crystal; case; method; remark; result
aqueous-phase hydrolysis of the Ge-O linkage by H3O⁺ in the Ge(OH)2F-OGe(OH)3 cluster representing GeO2; associative attack at 1 molar etchant, with 3 more water molecules included explicitly; ωB97M-V/SMD//B3LYP-D4; "this method missed its lab check; probably too high, as the hydronium must stay beside the bond"; "electronic energy of the third intermediate relative to the separated reactants (adduct) -49.1 kJ/mol; electronic energy of the fourth transition state relative to the separated reactants (Ge-O breaks) -34.1 kJ/mol; electronic energy of the product complex relative to the separated reactants -42.6 kJ/mol"
a-Ga2O3; "O atom (bonded to 3 Ga; 2.72 Å from the defect) at an O vacancy (charge 0; the missing O was bonded to 3 Ga; nearest metals Ga at 1.1 Å, Ga at 1.7 Å, Ga at 2.6 Å, Ga at 3.1 Å and Ga at 3.5 Å)"; LAK on r²SCAN geometries; "such values missed their lab check; a learned potential made the glass"; quadrupole coupling C_Q of ¹⁷O 6.20 MHz
amorphous ternary oxide containing indium and zinc in a mole ratio of 1 to 3; O atom (bonded to 2 In and 2 Zn at 2.01 to 2.32 Å), non-defective cell, melt-quench realization 1; LAK on r²SCAN geometries; "such values missed their lab check; a learned potential made the glass"; quadrupole coupling C_Q of ¹⁷O 3.20 MHz
an isolated pair of neutral Mo and Xe atoms; lowest electronic state found, head-on collision, by centre-of-mass energy; scalar-relativistic PBE0; not checked against measurements; "distance of closest approach (at 1 eV) 2.541 Å; distance of closest approach (at 3 eV) 2.235 Å; distance of closest approach (at 10 eV) 1.875 Å; distance of closest approach (at 30 eV) 1.580 Å; distance of closest approach (at 100 eV) 1.264 Å; distance of closest approach (at 300 eV) 0.980 Å"
the gas-phase reaction SiMe2(NMe2)2 + NH3 → SiMe2(NH2)(NMe2) + HNMe2; -; ωB97M-V//PBE0-D3(BJ); not checked against measurements; "reaction enthalpy at 298 K 4.2 kJ/mol; Gibbs energy of reaction at 298 K and 1 bar -5 kJ/mol; Gibbs energy of reaction at 500 K and 1 bar -13 kJ/mol; Gibbs energy of reaction at 700 K and 1 bar -21 kJ/mol"
amorphous Al2O3 with 7.2 OH per nm²; "reaction O-[C4H12NSi]* + MoCl5 → O-MoCl4* + [C4H12NSi]Cl at a full inhibitor layer of bis(dimethylamino)dimethylsilane (bound by SiMe2(NMe2)2 + H* → SiC4H12N* + C2H7N; 1.8 per nm²), less one molecule per cell,, 1.11 nm² cell"; r²SCAN+rVV10; "an unconfirmed saddle; one patch of a glass that a learned potential made; other bonds change too; the slab has a lower form"; "Bader charge of the reacting O atom at the transition state -1.18 e; Bader charge of the reacting Si atom at the transition state 3.01 e; Bader charge of the reacting Mo atom at the transition state 2.23 e; Bader charge of the reacting Cl atom at the transition state -0.66 e"
electron-induced dipolar dissociation of gaseous TaH3 into H⁻ and TaH2⁺; -; PBE0-D3(BJ)//ωB97X-D3(BJ); not checked against measurements; thermochemical threshold energy at 0 K 9.93 eV
two-atom system of uncharged Se and Ag in free space; lowest-energy state found, with respect to the isolated atoms; scalar-relativistic LDA; not checked against measurements; "interaction energy (0.7 Å apart) 756.8 eV; interaction energy (0.8 Å apart) 465.8 eV; interaction energy (0.9 Å apart) 286.8 eV; interaction energy (1 Å apart) 175.0 eV; interaction energy (1.1 Å apart) 107.3 eV; interaction energy (1.2 Å apart) 66.10 eV"